Compound; Symmetry; Theory; Remark; Result
Ti-Rh-Al compound TiRh6Al; No. 123; DFT (r2SCAN); -; theoretical band gap 0.00 eV
Cs3MoReO8; R3m; hybrid DFT (HSE06); -; theoretical band gap 4.65 eV
lanthanum rhodium indium boride (La2Rh5InB2); No. 127; DFT (r2SCAN); -; bulk modulus 153 GPa
WN; Pnma; DFT (r2SCAN); -; "states at the Fermi level per eV per atom of its element (W 5d) 0.56; states at the Fermi level per eV per atom of its element (N 2p) 0.12"
CaCo4(TeO3)4Cl2; No. 15; hybrid DFT (HSE06); -; theoretical band gap 3.96 eV
Pt-Zn-Al compound Pt5Zn2Al; No. 55; DFT (r2SCAN); -; states at the Fermi level 0.38 per eV per atom
SrPtZn; P4/nmm; DFT (r2SCAN); -; "states at the Fermi level per eV per atom of its element (Sr 4d) 0.19; states at the Fermi level per eV per atom of its element (Pt 5d) 0.11; states at the Fermi level per eV per atom of its element (Zn 3d) 0.002"
lithium copper oxide (LiCu3O2); No. 72; DFT (r2SCAN); -; distance to the next valence band 0.08 eV
Rb3Ce3CrSe8; R-3m; r2SCAN+rVV10; -; states at the Fermi level 0.93 per eV per atom
Ba2TmO3F; P4/nmm; DFT (r2SCAN); -; distance to the next valence band 0.00 eV
GaMo4Te4S4; F-43m; DFT (r2SCAN); -; "other spins edge below the valence band top 0.01 eV; other spins edge above the conduction band bottom 0.83 eV"
Y-Sc-Pt compound YSc3Pt4; No. 123; DFT (r2SCAN); -; bulk modulus 142 GPa
KLuGe2O6; No. 15; r2SCAN + spin-orbit coupling; -; "valence spin splitting 0.00 meV; valence spin splitting coefficient α 0.00 eV Å; conduction spin splitting 0.00 meV; conduction spin splitting coefficient α 0.00 eV Å"
Co2CrSi; Fm-3m; DFT (r2SCAN); -; "absorption of a small sphere in water (400 to 700 nm) 6.2 μm²/μm³; absorption of a small sphere in water (700 to 1350 nm) 4.9 μm²/μm³"
RbTmGeTe3; P21/m; hybrid DFT (HSE06); 4f levels left out; theoretical band gap 1.19 eV
CsHSi2O5; Pnma; DFT (r2SCAN); -; "elastic constant (C11) 49.2 GPa; elastic constant (C12) 20.5 GPa; elastic constant (C13) 13.2 GPa; elastic constant (C22) 39.4 GPa; elastic constant (C23) 22.4 GPa; elastic constant (C33) 76.6 GPa"
La-In-Ga compound La3In3Ga; No. 12; DFT (r2SCAN); -; "mean Bader charge (La) 1.29 e; mean Bader charge (In) -1.03 e; mean Bader charge (Ga) -0.80 e"
Ta-Fe-Ir-Ga compound TaFeIrGa; No. 216; DFT (r2SCAN); -; largest spin moment within a sphere 2.09 μB
HfMo3Fe8; P3m1; DFT (r2SCAN); -; states at Fermi level with spin-orbit coupling 0.65 per eV per atom
lead titanium oxide (Pb3Ti2O7); No. 139; DFT (r2SCAN); -; distance to the next valence band 0.18 eV
Ca-Y-Pd compound Ca2YPd3; No. 65; DFT (r2SCAN); -; "shear modulus 27.4 GPa; Young's modulus 72.2 GPa; Poisson ratio 0.32; density 6.26 g/cm³; hydrostatic bulk modulus 65.6 GPa; universal anisotropy index 0.06"
strontium gold zinc germanide (SrAuZn2Ge); No. 107; DFT (r2SCAN); -; "quadrupole coupling size (Zn) 4.78 MHz; highest NQR line (Zn) 1.41 MHz; field gradient Vzz (Ge) 6.61 ×10²¹ V/m²; field gradient's asymmetry (Ge) 0.00; quadrupole coupling size (Ge) 31.3 MHz; highest NQR line (Ge) 5.22 MHz"
δ-VO(PO4); -; DFT (r2SCAN); -; "electrons per atom (filled shells, V 3d) 2.9; band centre from the valence band top (filled shells, V 3d) -3.74 eV; electrons per atom (filled shells, P 3p) 1.0; band centre from the valence band top (filled shells, P 3p) -5.29 eV; electrons per atom (filled shells, O 2p) 4.8; band centre from the valence band top (filled shells, O 2p) -2.92 eV"
V-Mn-Co compound VMn2Co; No. 123; DFT (r2SCAN); -; volume 12.5 Å³/atom
C2HK5N4; No. 130; r2SCAN+rVV10; -; "mean Bader basin volume (K) 20.7 Å³; mean Bader basin volume (C) 6.8 Å³; mean Bader basin volume (N) 21.0 Å³; mean Bader basin volume (H) 18.9 Å³"
Gd2MgO2Se2; No. 137; DFT (r2SCAN); -; "mean Bader basin volume (Gd) 15.8 Å³; mean Bader basin volume (Mg) 6.7 Å³; mean Bader basin volume (O) 12.5 Å³; mean Bader basin volume (Se) 38.1 Å³"
Na2YSbSe4; No. 10; hybrid DFT (HSE06); -; theoretical band gap 1.71 eV
K2PdS8O26; No. 2; DFT (r2SCAN); -; "mean Bader charge (K) 0.93 e; mean Bader charge (Pd) 1.08 e; mean Bader charge (S) 3.90 e; mean Bader charge (O) -1.31 e"
potassium cadmium plutonium oxide (K3CdPu2O9); No. 8; r2SCAN+U; -; "electrons per atom (filled shells, K 3p) 6.0; band centre from the valence band top (filled shells, K 3p) -12.20 eV; electrons per atom (filled shells, Cd 4d) 9.9; band centre from the valence band top (filled shells, Cd 4d) -6.97 eV; electrons per atom (filled shells, Pu 6d) 1.6; band centre from the valence band top (filled shells, Pu 6d) -3.63 eV"
cesium actinium protactinium sulfide (Cs2Ac2PaS6); No. 12; r2SCAN+rVV10; -; "sizes of spin moments (with spin-orbit coupling, Pa) 0.83 μB; net spin moment (with spin-orbit coupling) 0.93 μB per formula unit"
W-Pd-Pt compound WPd2Pt3; No. 10; DFT (r2SCAN); -; "plasma frequency 5.57 eV; rms Fermi velocity 4.90 ×10⁵ m/s; resistivity times mean free path 8.50 ×10⁻¹⁶ Ω m²; lowest plasma frequency 3.45 eV; highest plasma frequency 7.26 eV; resistivity times mean free path along best axis 5.23 ×10⁻¹⁶ Ω m²"
yttrium cobalt germanide (Y4Co3Ge8); No. 25; DFT (r2SCAN); -; "reflectance (450 nm) 46 %; reflectance (550 nm) 45 %; reflectance (633 nm) 44 %; reflectance (650 nm) 44 %"